freestanding Hf₀.₅Zr₀.₅O₂ membrane with (001) faces and 6 cation layers, derived from the polar oIII polymorph (Pca2_1), c is the polar axis, cation planes alternate between Hf and Zr, top and bottom surfaces each gain 2 H₂O per cell (26 Å²), face names follow the as-cut polarization | LDA on r²SCAN+rVV10 geometries (remark: not checked against measurements; the film left that phase as it relaxed, and what it became depends on the search; sensitive to the arrangement of H) | difference in vacuum energy level, positively poled face minus negatively poled face 0.00 eV
a free-standing (011) film of 8 cation layers cut from polar orthorhombic (Pca21) ZrO2, polar axis c, with 1 NH3 taken up on each face per 38 Å² cell | r²SCAN+rVV10 (remark: not checked against measurements; it may have no barrier to the lower form; sensitive to the arrangement of H; only metastable) | difference in vacuum energy level, positively poled face minus negatively poled face -1.94 eV
freestanding HfO₂ membrane with (101) faces and 8 cation layers, derived from the polar oIII polymorph (Pca2_1), polar c axis, +1.5% in-plane biaxial strain, 1 OH⁻ on the P+ face and 1 H⁺ on the P− face per 37 Å² | LDA on r²SCAN+rVV10 geometries (remark: not checked against measurements; sensitive to the arrangement of H) | difference in vacuum energy level, positively poled face minus negatively poled face 1.38 eV